trisilylamine adsorbed on Si(100)-(2×1), with one F on each dimer atom, coverage 0.85 per nm², reacted: split into Si3NH8F (with F from the surface, unbound) and H (on Si), 1 Si-H bond opened by rev-vdW-DF2//r2SCAN+rVV10 (remark: not checked against measurements; other products may be lower) => reactive adsorption energy from the gas (negative if exothermic) -1.08 eV
GaMe3 adsorbed on bare Ge(111), with adatoms and rest atoms (2×2), coverage 0.60 per nm², reacted: split into GaC2H6 (on Ge) and CH3 (on Ge), 1 Ga-C bond opened by RPBE-D3//r2SCAN+rVV10 (remark: the same calculation in r2SCAN+rVV10 missed its lab check; other products may be lower) => reactive adsorption energy from the gas (negative if exothermic) -1.38 eV
Ti(0001) with adsorbed BF₃ and no other surface species or termination layer, coverage 0.84 per nm², reacted: split into BF2 (on Ti) and F (on Ti), 1 B-F bond opened by r2SCAN+rVV10 (remark: this method missed its lab check; the slab's magnetism is unchecked; the slab's magnetism is probably much exaggerated; other products may be lower) => reactive adsorption energy from the gas (negative if exothermic) -2.48 eV
SiH₂Cl₂/a-Ta₂O₅ with 4.7 surface OH groups per nm², coverage 0.79 per nm², reacted: split into SiH2Cl (on O) and Cl (on Ta), 1 Si-Cl bond opened by RPBE-D3//r2SCAN+rVV10 (remark: not checked against measurements; one small patch, and a learned potential made the glass; the surface is metastable, as it has a lower form; other products may be lower) => reactive adsorption energy from the gas (negative if exothermic) -1.65 eV